First-principles data

| Formula | System | Theory | Remark | Result |
|---|---|---|---|---|
| SiO<sub>2</sub> (amorphous, 4.1 surface OH per nm²) | surface O atom (bonded to Si, and to Si of the adsorbate; 0.5 Å below the adsorbate-free surface's top heavy atom) beside the adsorbed product of the step O-H* + Si(nPr)(OMe)3 → O-Si(nPr)(OMe)2* + MeOH, adsorption density 0.69 nm⁻² | r²SCAN ΔSCF on r²SCAN+rVV10 geometries | its lab check passed, but had no case like this; one small patch, and a learned potential made the glass; the surface is metastable, as it has a lower form; the product may have lower forms | O 1s binding energy (referenced to the vacuum level of the adsorbate-free surface, calibrated to one measured line) 538.29 eV; E<sub>B</sub>(O 1s) − E<sub>B</sub>(substrate O 1s) 0.09 eV; O 1s XPS shift due to initial-state effects, measured from the substrate's own peak 0.05 eV; final-state contribution to the O 1s core-level shift relative to the substrate peak 0.04 eV |
| hydroxylated α-Al<sub>2</sub>O<sub>3</sub>(0001) (15.3 bridging OH/nm²) | surface O atom (bonded to 2 Al, and to Si of the adsorbate; accepting an H bond from O; 0.2 Å above the adsorbate-free surface's top heavy atom) beside the adsorbed product of the step O-SiMe2(NMe2)* + H2O → O-SiMe2(OH)* + HNMe2 (earlier: SiMe2(NMe2)2 binds at O-H and loses NMe2 as HNMe2), adsorption density 0.73 nm⁻² | HSE06 ΔSCF on r²SCAN+rVV10 geometries | its lab check passed, but had no case like this; the product may have lower forms | O 1s binding energy (referenced to the vacuum level of the adsorbate-free surface, calibrated to one measured line) 534.92 eV; E<sub>B</sub>(O 1s) − E<sub>B</sub>(substrate O 1s) 0.77 eV |